DFT results

PBEsol on HSE06 geometries run on low quartz (silica), arsenic on the silicon site, charge 0, spin 1/2, about C2 symmetry, nucleus: Si with 4 O at 1.60 to 1.62 Å, 4.55 Å from the atom with the most spin, mean of 2 alike (remark: this charge is never the stable one) finished: spin-up minus spin-down electron count in the atom's Voronoi cell = 0.000 electrons
ωB97M-V//ωB97X-D3(BJ) run on reactant complex of the gas-phase reaction Al(CH3CH(CH3)O)(CH3)2 + Si(NH2)(OSiH3)3 → Al(CH3)2(NH2) + Si(OSiH3)3(OCH(CH3)2), singlet; second reactant: a molecular model of an amino group on oxide; surface modeled: silicon oxynitride (remark: not checked against measurements) finished: enthalpy minus the summed enthalpies of the isolated reactants, all at 298 K = -113.6 kJ mol⁻¹